Calculated properties

Calculations on Fe replacing Al (FeAl) (6-fold site) in sillimanite (Al2SiO5) (site fraction 1/8) with GGA-PBEsol yield a calculated gap between filled and empty levels of 0.472 eV.